Calculated properties

With PBEsol (partly with r²SCAN force constants) + T-matrix and Boltzmann transport, we obtain for carbon incorporated on the zirconium sublattice (C_Zr) in monoclinic zirconia (neutral, C relaxed off the site, like an interstitial beside a vacancy, averaged over directions) (remark: the same calculation in r2SCAN missed its lab check; the host's anharmonic force constants fit less well than usual) a critical defect concentration for a 10% drop in κ_L at 300 K of 3e+19 cm⁻³ and a critical defect concentration for a 50% drop in κ_L at 300 K of 4.4e+20 cm⁻³.

With HSE06 (partly with r²SCAN force constants) + T-matrix and Boltzmann transport, we obtain for chlorine at an interstitial site (Clᵢ) in cubic diamond (carbon) (charge -1, no free-carrier scattering) (remark: the same calculation in r2SCAN missed its lab check on dopants that give free carriers; from a small supercell, whose images affect the defect strongly) a critical defect concentration for a 10% drop in κ_L at 300 K of 1.5e+18 cm⁻³ and a critical defect concentration for a 50% drop in κ_L at 300 K of 2e+19 cm⁻³.

Calculations on silver on a lattice site (Ag_Si) in silicon (charge +1, no free-carrier scattering) with PBEsol (partly with r²SCAN force constants) + T-matrix and Boltzmann transport (remark: the same calculation in r2SCAN missed its lab check on dopants that give free carriers; may not be converged in the phonon mesh; rough, as its electronic state depends on the k-points; the force constants are rough; sensitive to a small gap between the defect's levels) yield a critical defect concentration for a 10% drop in κ_L at 300 K of 9.2e+17 cm⁻³ and a critical defect concentration for a 50% drop in κ_L at 300 K of 2.2e+19 cm⁻³.

With PBEsol (partly with r²SCAN force constants) + T-matrix and Boltzmann transport, we obtain for Ta on Si's site in 3C-SiC [F-43m] (charge +1, no free-carrier scattering) (remark: the same calculation in r2SCAN missed its lab check on dopants that give free carriers; the defect's scattering is probably a little low; from a small supercell, whose images affect the defect strongly) a critical defect concentration for a 10% drop in κ_L at 300 K of 1.1e+18 cm⁻³ and a critical defect concentration for a 50% drop in κ_L at 300 K of 3.3e+19 cm⁻³.

Calculations on lithium incorporated on the magnesium sublattice (Li_Mg) in magnesium oxide (charge -1, no free-carrier scattering) with PBEsol (partly with r²SCAN force constants) + T-matrix and Boltzmann transport (remark: the same calculation in r2SCAN missed its lab check on dopants that give free carriers; the defect's scattering is probably a little low) yield a critical defect concentration for a 10% drop in κ_L at 300 K of 1.1e+20 cm⁻³.

Calculations on chlorine incorporated on the arsenic sublattice (Cl_As) in gallium arsenide (charge +2, no free-carrier scattering) with PBEsol (partly with r²SCAN force constants) + T-matrix and Boltzmann transport (remark: the same calculation in r2SCAN missed its lab check on dopants that give free carriers; the defect's scattering is probably a little low) yield a critical defect concentration for a 10% drop in κ_L at 300 K of 5.5e+18 cm⁻³ and a critical defect concentration for a 50% drop in κ_L at 300 K of 1e+20 cm⁻³.

Calculations on magnesium incorporated on the boron sublattice (Mg_B) in cubic boron arsenide (charge -1, no free-carrier scattering) with r²SCAN + T-matrix and Boltzmann transport (remark: this method missed its lab check on dopants that give free carriers) yield a critical defect concentration for a 10% drop in κ_L at 300 K of 3.8e+17 cm⁻³ and a critical defect concentration for a 50% drop in κ_L at 300 K of 4.2e+18 cm⁻³.

Calculations on magnesium incorporated on the aluminum sublattice (Mg_Al) in aluminum arsenide (charge -1, no free-carrier scattering) with PBEsol (partly with r²SCAN force constants) + T-matrix and Boltzmann transport (remark: the same calculation in r2SCAN missed its lab check on dopants that give free carriers; the defect's scattering is probably a little low) yield a critical defect concentration for a 10% drop in κ_L at 300 K of 1.3e+19 cm⁻³ and a critical defect concentration for a 50% drop in κ_L at 300 K of 2e+20 cm⁻³.

Calculations on phosphorus incorporated on the nitrogen sublattice (P_N) in β-silicon nitride (6h N site, charge +1, 1 unpaired electron, no free-carrier scattering, averaged over directions) with PBEsol (partly with r²SCAN force constants) + T-matrix and Boltzmann transport (remark: the same calculation in r2SCAN missed its lab check on dopants that give free carriers; the defect's scattering is probably a little low; leaves out scattering by the defect's spin or reorientation; this method makes the pure crystal's conductivity far too high; a defect's relative effect may be much too large; rough, as an atom is too loosely held to be harmonic) yield a critical defect concentration for a 10% drop in κ_L at 300 K of 4.2e+18 cm⁻³ and a critical defect concentration for a 50% drop in κ_L at 300 K of 5.4e+19 cm⁻³.

Calculations on yttrium incorporated on the aluminum sublattice (Y_Al) in zinc-blende aluminum phosphide (neutral) with r²SCAN + T-matrix and Boltzmann transport (remark: this method missed its lab check) yield a critical defect concentration for a 10% drop in κ_L at 300 K of 2.1e+18 cm⁻³ and a critical defect concentration for a 50% drop in κ_L at 300 K of 5.7e+19 cm⁻³.

Calculations on As on Al's site in wurtzite AlN [P63mc] (neutral, averaged over directions) with HSE06 (partly with r²SCAN force constants) + T-matrix and Boltzmann transport (remark: the same calculation in r2SCAN missed its lab check) yield a critical defect concentration for a 10% drop in κ_L at 300 K of 2.3e+18 cm⁻³ and a critical defect concentration for a 50% drop in κ_L at 300 K of 4.1e+19 cm⁻³.

Calculations on interstitial Al in BN [F-43m] (charge +3, no free-carrier scattering) with r²SCAN + T-matrix and Boltzmann transport (remark: this method missed its lab check on dopants that give free carriers; the defect's scattering is probably a little low) yield a critical defect concentration for a 10% drop in κ_L at 300 K of 2.5e+18 cm⁻³ and a critical defect concentration for a 50% drop in κ_L at 300 K of 3.9e+19 cm⁻³.

With r²SCAN + T-matrix and Boltzmann transport, we obtain for chromium incorporated on the indium sublattice (Cr_In) in rhombohedral indium gallium zinc oxide [R3m] (ordered model, neutral, 3 unpaired electrons, averaged over directions) (remark: this method missed its lab check; leaves out scattering by the defect's spin or reorientation; the real, disordered material conducts heat much less well) a critical defect concentration for a 10% drop in κ_L at 300 K of 1.9e+20 cm⁻³.

Calculations on interstitial H in α-Al2O3 [R-3c] (charge -1, no free-carrier scattering, averaged over directions) with PBEsol (partly with r²SCAN force constants) + T-matrix and Boltzmann transport (remark: the same calculation in r2SCAN missed its lab check on dopants that give free carriers; the defect's scattering is probably a little low) yield a critical defect concentration for a 10% drop in κ_L at 300 K of 7.3e+19 cm⁻³.

With r²SCAN + T-matrix and Boltzmann transport, we obtain for interstitial B in bixbyite In2O3 [Ia-3] (charge +3, no free-carrier scattering) (remark: this method missed its lab check on dopants that give free carriers; the defect's scattering is probably a little low) a critical defect concentration for a 10% drop in κ_L at 300 K of 2.4e+19 cm⁻³ and a critical defect concentration for a 50% drop in κ_L at 300 K of 4.3e+20 cm⁻³.

Calculations on B on Be's site in wurtzite BeO [P63mc] (charge -1, B relaxed off the site, no free-carrier scattering, averaged over directions) with PBEsol (partly with r²SCAN force constants) + T-matrix and Boltzmann transport (remark: the same calculation in r2SCAN missed its lab check on dopants that give free carriers; the defect's scattering is probably a little low) yield a critical defect concentration for a 10% drop in κ_L at 300 K of 5.2e+18 cm⁻³ and a critical defect concentration for a 50% drop in κ_L at 300 K of 5.8e+19 cm⁻³.

With PBEsol (partly with r²SCAN force constants) + T-matrix and Boltzmann transport, we obtain for tin incorporated on the hafnium sublattice (Sn_Hf) in m-hafnium oxide (charge -2, no free-carrier scattering, averaged over directions) (remark: the same calculation in r2SCAN missed its lab check on dopants that give free carriers; the defect's scattering is probably a little low; the host's anharmonic force constants fit less well than usual) a critical defect concentration for a 10% drop in κ_L at 300 K of 5.4e+19 cm⁻³ and a critical defect concentration for a 50% drop in κ_L at 300 K of 7.6e+20 cm⁻³.

Calculations on calcium incorporated on the silicon sublattice (Ca_Si) in zinc-blende GeSi [F4̄3m] (ordered model, neutral, Ca relaxed off the site) with PBEsol (partly with r²SCAN force constants) + T-matrix and Boltzmann transport (remark: the same calculation in r2SCAN missed its lab check; rough, as its electronic state depends on the k-points; the real, disordered material conducts heat much less well; rough, as an atom is too loosely held to be harmonic; rough, as it relaxed to another structure than r2SCAN's; that move may be an artifact of one k-point; rough, as its distortion may be an artifact of one k-point; sensitive to a small gap between the defect's levels) yield a critical defect concentration for a 10% drop in κ_L at 300 K of 4.7e+17 cm⁻³ and a critical defect concentration for a 50% drop in κ_L at 300 K of 9.6e+18 cm⁻³.